1. PuTiF₆ (space group P1̄, no. 2): r2SCAN+U DOS effective mass m_d* of the conduction band 5.8 mₑ, effective density of states for electrons at T = 300 K 3.5e+20 cm⁻³, E(next same-spin CB) − E(lowest CB) 0.04 eV, opposite-spin CB edge relative to the overall CB minimum 1.20 eV, hole DOS effective mass 33 mₑ, valence-band effective DOS at 300 K 4.8e+21 cm⁻³
2. La2NS (space group R-3m): r2SCAN R at λ = 450 nm 20 %, R at λ = 550 nm 8 %, R at λ = 633 nm 6 %, R at λ = 650 nm 10 %
3. DyRhGe (space group Pnma, no. 62): r2SCAN mean atomic volume 18.6 A^3/atom
4. V₂Pd₈Sb (space group C2/m, no. 12): r2SCAN 5p orbital population per Sb atom (occupied states) 3.2, normalized first moment of the occupied Sb 5p projected density of states about E_F -4.63 eV
5. CsMo₃Br₃Cl₄ (space group P3̄1c, no. 163): r2SCAN+U+rVV10 VB1–VB2 splitting 0.00 eV
6. Ruddlesden–Popper GTOS: r2SCAN Θ_CW -8.6 K
7. Pt₂RhSb (space group P4/mmm, no. 123): r2SCAN mean atomic volume 16.1 A^3/atom
8. Ti2CoIr9 (space group P4/mmm): r2SCAN Co spin moment magnitude (with SOC) 2.13 Bohr magnetons
9. Ag₄PdF₅ (space group I4/m, no. 87): r2SCAN single-crystal elastic constant C11 72.1 GPa, single-crystal elastic constant C12 46.8 GPa, single-crystal elastic constant C13 77.2 GPa, single-crystal elastic constant C33 150 GPa, single-crystal elastic constant C44 20.6 GPa, single-crystal elastic constant C66 16.1 GPa
10. TaCoRuPt (space group Pmmm, no. 47): r2SCAN mean atomic volume 14.2 A^3/atom
11. ScPd2Cu3 (space group C2/c): r2SCAN width of the photon-energy range with hyperbolic dispersion 0.00 eV, average imaginary part of the interband relative permittivity (800–2500 nm) 39
12. RhPtZn₆ (space group Fmmm, no. 69): r2SCAN ε″ (interband, 0.5 eV) 78, ε″ (interband, 0.75 eV) 37, ε″ (interband, 1 eV) 33, ε″ (interband, 1.25 eV) 33, ε″ (interband, 1.5 eV) 23, ε″ (interband, 2 eV) 13
13. La₆AuN (space group R3̄, no. 148): r2SCAN ρλ along the worst axis 42.6 ×10⁻¹⁶ Ω m², degree of transport spin polarisation 6 %
14. CaNi₁₂P₆ (space group R3̄m, no. 166): r2SCAN first-neighbor distance r(Ni–P) 2.19 Å, first-neighbor distance r(Ca–P) 3.34 Å
15. La₅Cu₄AuAl₁₅ (space group I4mm, no. 107): r2SCAN unscreened free-electron (Drude) plasma energy 4.08 eV, unscreened plasma energy (minimum over polarisation directions) 3.44 eV, lowest plasmon energy ħω_pl 13.38 eV, −ε′/ε″ (633 nm) 0.10, total solar absorptance of an opaque surface 40 %, light transmittance τ_v of a 10 nm layer 19 %
16. Rb₃LaBi₂S₆ (space group C2/m, no. 12): r2SCAN+rVV10 first-neighbor distance r(Bi–S) 2.85 Å, first-neighbor distance r(La–S) 2.90 Å, first-neighbor distance r(Rb–S) 3.29 Å
17. C₁₂H₁₂Cl₂CoN₂ (space group P1̄, no. 2): r2SCAN+rVV10 average QTAIM atomic volume of N 13.6 Å³, average QTAIM atomic volume of H 6.5 Å³, average QTAIM atomic volume of Co 12.2 Å³, average QTAIM atomic volume of C 10.3 Å³, average QTAIM atomic volume of Cl 32.9 Å³
18. Tl₂NiPdCl₆ (space group Fm3̄m, no. 225): r2SCAN+U first-neighbor distance r(Ni–Cl) 2.40 Å, first-neighbor distance r(Pd–Cl) 2.50 Å, first-neighbor distance r(Tl–Cl) 3.47 Å
19. NbV2Mo3 (space group P4/mmm): r2SCAN average QTAIM atomic volume of Nb 14.6 Å³, average QTAIM atomic volume of V 11.0 Å³, average QTAIM atomic volume of Mo 18.0 Å³
20. diopside-type CaMgGe₂O₆: r2SCAN first-neighbor distance r(Ge–O) 1.70 Å, first-neighbor distance r(Mg–O) 1.98 Å, first-neighbor distance r(Ca–O) 2.25 Å
21. HoNiSb₂ (space group P4/nmm, no. 129): r2SCAN crystal density 8.87 g/cm^3
22. MgMn5Ti(PO4)6 (space group P1): HSE06 calculated energy band gap 2.03 eV
23. Ni2Au3Zn4 (space group C2/m): r2SCAN mean atomic volume 14.1 A^3/atom
24. K₂SeBr₂Cl₄ (space group I4/mmm, no. 139): r2SCAN+rVV10 mean atomic volume 27.6 A^3/atom
25. Ca₂PdSi₃ (space group Fmmm, no. 69): r2SCAN ρλ along the worst axis 48.5 ×10⁻¹⁶ Ω m²
26. Hf₂Ni₃Zn₂ (space group R3̄m, no. 166): r2SCAN mean atomic volume 14.9 A^3/atom
27. MnAu₄Sn (space group P4/mmm, no. 123): r2SCAN N(E_F) including spin-orbit coupling 0.30 per eV per atom
28. ScRh₂Zn (space group P4/mmm, no. 123): r2SCAN V_zz at the Sc nucleus 0.18 ×10²¹ V/m², EFG asymmetry parameter η at the Sc site 0.00, Sc quadrupolar coupling magnitude 0.961 MHz, frequency of the uppermost Sc NQR line 0.206 MHz, V_zz at the Rh nucleus -8.06 ×10²¹ V/m², EFG asymmetry parameter η at the Rh site 0.50
29. AuAsSe (space group P2₁/c, no. 14): r2SCAN+rVV10 single-crystal elastic constant C44 7.1 GPa, single-crystal elastic constant C55 3.9 GPa, single-crystal elastic constant C66 41.7 GPa, single-crystal elastic constant C15 -0.9 GPa, single-crystal elastic constant C25 -6.1 GPa, single-crystal elastic constant C35 -1.4 GPa
30. KNb(PO₄)₂ (space group C2/c, no. 15): r2SCAN VB1–VB2 splitting 0.00 eV
31. KBOC (K₃B₆O₁₀Cl) (space group R3m, no. 160): r2SCAN mean atoms-in-molecules (AIM) charge on K 0.87 e, mean atoms-in-molecules (AIM) charge on B 2.44 e, mean atoms-in-molecules (AIM) charge on O -1.64 e, mean atoms-in-molecules (AIM) charge on Cl -0.85 e
32. Tl₂Ce₂TiS₆ (space group C2/m, no. 12): r2SCAN+rVV10 DOS effective mass m_d* of the conduction band 6.7 mₑ, effective density of states for electrons at T = 300 K 4.3e+20 cm⁻³, E(next same-spin CB) − E(lowest CB) 0.02 eV, hole DOS effective mass 31 mₑ, valence-band effective DOS at 300 K 4.4e+21 cm⁻³, energy offset ΔE to the next same-spin valence band 1.02 eV